Calculated properties

Q: What does AM05 give for CsSnGaF6 in P1?
A: The calculated minimum direct band gap is 4.672 eV.

Q: What does SCAN+rVV10 give for Cl5Rb2Sc in P4/mmm, #123 (same cell size and shape as Cs2ScCl5)?
A: The calculated minimum direct band gap is 3.943 eV.

Task: estimate the AM05 result for cadmium orthogermanate in C2/m, #12 (same cell size and shape as Cd2HfO4).
Answer: calculated minimum direct band gap 0.442 eV

Q: What does TASK give for Cd2Ge2P3Sb in C2, #5?
A: The calculated minimum direct band gap is 1.160 eV.

Task: estimate the HSE06+D3(BJ) result for HfS6Sn2 in R-3, #148 (at 2 GPa).
Answer: calculated minimum direct band gap 1.762 eV

Q: What does r²SCANh give for GaIn5Sb6 in P31m, #157?
A: The calculated minimum direct band gap is 0.370 eV.

Q: What does HSE06 give for Hg2Mg4SeTe5 in P3m1 (-1.6% uniaxial strain along [11-20])?
A: The calculated minimum direct band gap is 0.661 eV.

Task: estimate the HSE06 result for Ag2CdHfSe2Te2 in Fmm2, #42.
Answer: calculated minimum direct band gap 1.708 eV and directionally averaged hole effective mass (harmonic mean) 0.634 m_0

Task: estimate the HSE06 result for ordered Ba0.8Sr0.2O in I4/m, #87 (shear strain of +2.25% between the [110] and [001] directions).
Answer: calculated minimum direct band gap 3.486 eV

Q: What does r²SCAN+D3(BJ)-ATM give for AlBiS6Sb2 in R3m, #160?
A: The calculated minimum direct band gap is 1.018 eV.

Q: What does HSE06 give for CuPt-ordered InP0.5As0.5 in R3m, #160?
A: The calculated minimum direct band gap is 0.763 eV.

Task: estimate the HISS result for BiInO4 in P2/c, #13.
Answer: calculated minimum direct band gap 2.403 eV

Task: estimate the PBEsol result for Ba2ClO3Sc in P4/nmm, #129.
Answer: calculated minimum direct band gap 3.715 eV

Task: estimate the SCAN0 result for ZnIr2Te4 in Fd-3m.
Answer: calculated minimum direct band gap 2.203 eV

Task: estimate the r2SCAN result for InN3ScY in P3m1, #156 (-1% biaxial strain parallel to (0001)).
Answer: calculated minimum direct band gap 2.326 eV

Task: estimate the mBJ result for AgMn2TlTe4 in I-42m.
Answer: calculated minimum direct band gap 1.145 eV

Task: estimate the AM05 result for InBiTa2O8 in P-1 (+1.6% biaxial strain in the (001) plane, other dimensions held).
Answer: calculated minimum direct band gap 3.123 eV

Task: estimate the r2SCAN result for cadmium oxide in I4/m, #87 (uniaxially strained by +1.2% along [100]).
Answer: calculated minimum direct band gap 0.613 eV
Experimentally, unstrained CdO (rocksalt, Fm-3m) has a smallest direct gap of 2.3 eV (optical band gap).

Task: estimate the r2SCAN result for zinc sulfide in R3m, #160 (same cell size and shape as ZnSe).
Answer: calculated minimum direct band gap 2.065 eV
Experiment gives unstrained ZnS (zincblende, F-43m) a band gap of 3.66 eV (300 K).

Task: estimate the r²SCAN0 result for ordered CaSe0.8Te0.2 in I4/m, #87.
Answer: calculated minimum direct band gap 4.314 eV

Q: What does r²SCANh give for SSeSi in Cmmm, #65?
A: The calculated minimum direct band gap is 3.060 eV.

Task: estimate the PBEsol result for Pb2Se2SnTe in P3m1, #156.
Answer: calculated minimum direct band gap 0.174 eV

Task: estimate the r2SCAN result for Br4LiNaSr in Cm, #8.
Answer: calculated minimum direct band gap 4.958 eV

Q: What does vdW-DF3-opt1 give for Bi2Br4ClI in Cm, #8?
A: The calculated minimum direct band gap is 2.495 eV.